Calculated properties

## calcium scandium niobium oxide (Ca₂ScNbO₆) (C2/m)
r²SCAN results
magnetic moment: 0.0 μB per atom

## La₄GeI₅ (C2/m)
GGA-PBEsol results
magnetic moment: 0.0 μB per atom

## PSCl (Cmce)
r2SCAN+D4 results
magnetic moment: 0.0 μB per atom

## niobium gallium boride (Nb₃GaB₄) (Pmmm)
r²SCAN results
magnetic moment: 0.0 μB per atom

## lead tin fluoride (Pb₂SnF₆) (P2/c)
r²SCAN results
magnetic moment: 0.0 μB per atom

## Cu₂BeSiS₄ (I4̄)
r²SCAN results
magnetic moment: 0.0 μB per atom

## calcium thulium sulfide (CaTm₂S₄) (Pnma)
r²SCAN results
remark: 4f moments left out
magnetic moment: 0.0 μB per atom

## SnSiN₂ (Cmce)
r²SCAN results
magnetic moment: 0.0 μB per atom

## NaRa(CO₃)F (P6̄)
r²SCAN results
magnetic moment: 0.0 μB per atom

## LuCo2Ge2 (I4/mmm)
r²SCAN results
magnetic moment: 0.0 μB per atom

## cesium hydride (CsH) (Cmcm)
r2SCAN+rVV10 results
magnetic moment: 0.0 μB per atom

## intermetallic Y₂CoRuGa (Imm2)
GGA-PBEsol results
magnetic moment: 0.0 μB per atom